Computed values

According to r2SCAN+rVV10, a single W adatom on monolayer WSe2 under 1.5% of biaxial tension (remark: the adatom is metastable, as it's lower once it enters or rearranges the surface) has a nearest-neighbor Se distance at the lowest-energy site of 2.56 Å, an adatom z coordinate at its ground-state site, with the clean surface's topmost atom at z = 0 of 1.62 Å, a Bader partial charge at the energetically preferred site of 0.43 e and a size of the adatom's Hirshfeld spin moment at its lowest-energy binding site of 4.25 Bohr magnetons.